Simulation summary

## initially clean Mo(110) surface with Br at a coverage of 4.8 × 10¹⁴ cm⁻², recoil ejection of MoBr from the surface, recoil of 9.63 eV along the outward normal given to the entire MoBr group with the ligands it shares with neighbours, 10 Mo–Mo and 2 Br–Mo surface bonds, Mo 2.13 Å beneath the top atom, cell area 0.84 nm², 0 K, one trajectory
r2SCAN molecular dynamics results
spin magnetic moment within the atom-centered spheres of the MoBr at 16.52 fs into the trajectory: 0.00 μB
spin magnetic moment within the atom-centered spheres of the MoBr at 34.82 fs into the trajectory: 0.00 μB
spin magnetic moment within the atom-centered spheres of the MoBr at 55.21 fs into the trajectory: 2.59 μB
spin magnetic moment within the atom-centered spheres of the MoBr at 74.14 fs into the trajectory: 3.16 μB
spin magnetic moment within the atom-centered spheres of the MoBr at 103.08 fs into the trajectory: 3.51 μB
spin magnetic moment within the atom-centered spheres of the MoBr at 132.84 fs into the trajectory: 3.75 μB